Compound  Symmetry  Functional  Remark  Mixing enthalpy with respect to Cm Cd₂HgSeTe₂ and Cm Mg₂HgSeTe₂ [meV atom⁻¹]
Hg₂Cd₃MgSe₂Te₄  P1  DFT (LDA)  doubtful: it includes the strain energy of another functional's geometry  -3.062